Simulation summary

We ran rev-vdW-DF2 on CH2C(C)CH2O adsorbed on Ru(10-15) and found that its q<sub>Bader</sub>(ads) is -1.07 e, its adsorption-induced work function shift Δφ for a surface area of 1.35 nm² per adsorbate is -0.18 eV and its highest unscaled harmonic adsorbate frequency ω<sub>max</sub> is 3059 1/cm.